compound  space group  case  method  remark  substitutional energy [eV]
In₄MgS₈Sn  R3m  Pb_In (6-fold site), 1 in every 8 substituted  DFT-r2SCAN  -  0.57
AuCNi₃  Pm-3m  Cu_Au, 1 in every 8 substituted  DFT-HSE06  doubtful: the cell isn't fully relaxed  -2.97
Cd₂Mg₂SeTe₃  R3m  Hg_Cd (next to 4 Te), 1 in every 8 substituted  MACE-MPA-0 (machine-learned potential)  -  0.64
CGaTa₂ MAX phase  -  P_C, 1 in every 8 substituted  DFT-PBEsol  doubtful  2.22
Ag2HgSnS2Te2  C2  Bi substituting for S, 1 in 8  mBEEF  doubtful: it includes the strain energy of another functional's geometry  1.12
In₃LaY₂  P4/mmm  Al_In (14-fold site), 1 in every 12 substituted  DFT-r2SCAN  -  0.43
wolframite InO₄Ta  P2/c  Y_In, 1 in every 4 substituted  r2SCAN+D3(BJ)-ATM  -  -5.35
Ti3N  R-3c  Sn substituting for Ti, 1 in 24  DFT-HSE06  -  1.78
BiCs₄Rb₂Sb  P-6m2  K_Cs (next to 1 Bi, 4 Cs, 3 Rb and 3 Sb), 1 in every 16 substituted  DFT-r2SCAN  -  0.13
GeNiPd  P4/nmm  Cr_Ge, 1 in every 8 substituted  DFT-r2SCAN  -  2.19
In4Al4P5Sb3  Pm  Ge substituting for P (site 4 of 5), 1 in 10  PET-OMat-S (machine-learned potential)  -  1.11
AlRu₄TaTi₂  R3m  Nb_Ta, 1 in every 4 substituted  DFT-HSE06  -  0.38
LaSc2Ga2  I4/mmm  Ta substituting for Sc, 1 in 10  PET-OMat-S (machine-learned potential)  -  1.01
Cu₃Sn  P6₃/mmc  Ir_Sn, 1 in every 6 substituted  DFT (LDA)  doubtful: it includes the strain energy of another functional's geometry  0.87
Mg₅O₈Zn₃  I4/mmm  Cd_Mg (site 2 of 2), 1 in every 10 substituted  DFT-r2SCAN  doubtful  4.23
Sb₃Sc₄Se  Cmmm  Sn_Sb (site 1 of 2), 1 in every 12 substituted  SG4  doubtful: it includes the strain energy of another functional's geometry  0.79
A15 CoV₃  -  Li_Co, 1 in every 8 substituted  DFT-r2SCAN  -  2.62
B₂NiRu₂  P4/mbm  Co_Ru, 1 in every 16 substituted  DFT-HSE06  doubtful: it includes the strain energy of another functional's geometry  1.01
NaCl-type SnTe  -  Ge_Te, 1 in every 16 substituted  r2SCAN+SOC  doubtful  1.64
Hf2CrSi2  P4/mbm  Cu substituting for Cr, 1 in 6  DFT-HSE06  -  -0.91
AgTi₂  I4/mmm  Rh_Ag, 1 in every 9 substituted  DFT-HSE06  -  -1.48
As₃Bi₄  R-3m  Pb_Bi (3-fold site), 1 in every 16 substituted  DFT-r2SCAN  -  -0.36
MgTaTi  P4/nmm  Mo_Ta, 1 in every 8 substituted  DFT-r2SCAN  -  -0.36
CuAl2-type AgIn₂  -  vanadium replacing In, 1 in every 16 substituted  DFT-PBEsol  -  1.66